[DFT (r2SCAN)] W2ZrHfS8 [C2/m, No. 12]: formation enthalpy = -1.1 eV per atom
[DFT-PBE] HZO [P21/c, No. 14] (remark: doubtful: it includes the strain energy of another functional's geometry): formation enthalpy = -3.6 eV per atom